compound	symmetry	system	theory	result
ZnCuMo2O8	P-1	-	PBEsol+DMFT	maximum long-time d-shell magnetic moment in the paramagnetic phase 0.810 μ_B; largest unscreened (instantaneous) d-shell local moment 0.931 μ_B
Ba2CaIn2Sb4	C2/m	-	rev-vdW-DF2	computed E_gap 0.00 eV
InGa2Al2P5	I-4m2	-	MACE-MPA-0 (machine-learned potential)	C44 52.32 GPa; Hill-averaged Poisson ratio 0.293; empirical-model Hv 6.110 GPa
Y2GaSi2	P4/mbm	neutral Y monovacancy (V_Y), 30-atom cell	r²SCAN	average displacement of first-nearest-neighbor atoms away from the defect site -0.038 Å; displacement d_max of the most displaced host atom 0.080 Å